DFT results

At the DFT (PBEsol) level, chalcopyrite CuGaSe2 (+1% uniaxial strain along [110]) shows an average Poisson strain of -0.300 %.
At the DFT (PBE) level, PbSi3C4 (No. 156) (-0.75% uniaxial strain along [11-20]) shows an average Poisson strain of 0.118 %.
According to DFT (PBE), Co2Ni2CuPd (No. 156) (+2% uniaxial strain along [0001]) has an average Poisson strain of -0.414 %.
According to DFT (PBE), wurtzite LiCl (+0.8% uniaxial strain along [0001]) has an average Poisson strain of -0.236 %.
At the DFT (PBE) level, MnS (R-3m) (-0.8% uniaxial strain along [0001]) shows an average Poisson strain of 0.229 %.
At the PBE+D3(BJ) level, ordered Sn0.8Ge0.2Se2 (No. 164) (-1.2% uniaxial strain along [1-100]) shows an average Poisson strain of 0.398 %.
According to DFT (PBEsol), PtSeTe (No. 156) (-1.2% uniaxial strain along [11-20]) has an average Poisson strain of 0.469 %.
At the DFT (PBEsol) level, anatase-type ZrO2 (-0.75% uniaxial strain along [001]) shows an average Poisson strain of 0.243 %.
According to DFT (PBEsol), Sc3InN4 (R-3m) (-3% uniaxial strain along [0001]) has an average Poisson strain of 0.644 %.
According to DFT (PBE), WZ GaAs (+2.4% uniaxial strain along [11-20]) has an average Poisson strain of -0.496 %.
At the DFT-LDA level, Mg2TiGeO6 (No. 146) (+0.5% uniaxial strain along [0001]) shows an average Poisson strain of -0.099 %.
According to DFT (r2SCAN), ordered Sn0.75Si0.25 (No. 115) (-0.8% uniaxial strain along [110]) has an average Poisson strain of 0.258 %.
According to DFT (PBE), SrY2Si2 (P4mm) (-1% uniaxial strain along [001]) has an average Poisson strain of 0.346 %.
At the DFT (PBE) level, BaAgAs (No. 194) (+1.5% uniaxial strain along [0001]) shows an average Poisson strain of -0.245 %.
According to DFT (PBEsol), LiNbO3-type MgSiO3 (-0.8% uniaxial strain along [1-100]) has an average Poisson strain of 0.205 %.
According to DFT (PBEsol), stishovite (SiO2) (P42/mnm) (-3.6% uniaxial strain along [110]) has an average Poisson strain of 0.430 %.
According to PBE+D3(BJ), MoVS3Se (No. 156) (+0.75% uniaxial strain along [1-100]) has an average Poisson strain of -0.145 %.
According to DFT (PBE), Cu2NF (P-4m2) (+3.6% uniaxial strain along [110]) has an average Poisson strain of -1.547 %.
According to DFT (PBEsol), ordered BaZr0.5Ti0.5O3 (No. 123) (+2.4% uniaxial strain along [001]) has an average Poisson strain of -0.524 %.
According to DFT (PBEsol), ordered Hf0.75Zr0.25O2 (No. 111) (-2% uniaxial strain along [001]) has an average Poisson strain of 0.239 %.
At the PBE+D3(BJ) level, VSnS4 (No. 164) (+1% uniaxial strain along [1-100]) shows an average Poisson strain of -0.300 %.
According to DFT (PBE), CrMn3Ge4 (No. 146) (-2.4% uniaxial strain along [0001]) has an average Poisson strain of 0.807 %.
According to DFT (PBEsol), ordered Si0.5Ge0.5 (No. 164) (-1.5% uniaxial strain along [0001]) has an average Poisson strain of 0.245 %.
According to DFT (r2SCAN), Sr2ZrTiO6 (I4/m) (-1% uniaxial strain along [001]) has an average Poisson strain of 0.293 %.
According to DFT (PBE), TiCoNiSi6 (No. 156) (+1% uniaxial strain along [11-20]) has an average Poisson strain of -0.329 %.
At the DFT-LDA level, AlInO3 (No. 161) (-4.5% uniaxial strain along [11-20]) shows an average Poisson strain of 1.545 %.
According to DFT (PBEsol), TiSi3C4 (No. 115) (+1.2% uniaxial strain along [001]) has an average Poisson strain of -0.342 %.
At the DFT (PBE) level, MnFe2Ni2 (No. 107) (+1% uniaxial strain along [001]) shows an average Poisson strain of -0.343 %.
According to DFT (PBEsol), Ba2YTaO6 (P4/mmm) (+2% uniaxial strain along [110]) has an average Poisson strain of -0.358 %.
According to DFT (PBE), GeSi5 (No. 156) (+2% uniaxial strain along [0001]) has an average Poisson strain of -0.298 %.
According to DFT (PBE), δ-MoN (No. 186) (+1.5% uniaxial strain along [0001]) has an average Poisson strain of -0.438 %.
According to DFT (PBE), ordered In0.25Ga0.25Al0.5N (No. 156) (+2% uniaxial strain along [0001]) has an average Poisson strain of -0.398 %.